r2SCAN gives MgNb3 [Pm-3m] (remark: doubtful: it includes the strain energy of another functional's geometry) a relative total energy (Pm-3n phase taken as zero) of 8.460 meV per atom.